S at the Se position (SSe) in a sheet of Si2Se (on 1 of 16 sublattice sites) was studied in r²SCAN+rVV10, where its ΔE_sub equals -0.37 eV.